Crystal & Space group & Theory & Result \\
\hline
V4Mo2Ga3C3 & C2/c & r2SCAN meta-GGA & average net Bader charge per V atom 1.22 e; average net Bader charge per Mo atom 0.83 e; average net Bader charge per Ga atom -0.51 e; average net Bader charge per C atom -1.68 e \\
Li3P11 & Cm & r2SCAN meta-GGA & average net Bader charge per Li atom 0.88 e; average net Bader charge per P atom -0.24 e \\
Mg2WRh3 & #123 & r2SCAN meta-GGA & average net Bader charge per Mg atom 1.58 e; average net Bader charge per W atom 0.86 e; average net Bader charge per Rh atom -1.34 e \\
ZrPd5Zn4 & #123 & r2SCAN meta-GGA & average net Bader charge per Zr atom 1.41 e; average net Bader charge per Pd atom -0.65 e; average net Bader charge per Zn atom 0.46 e \\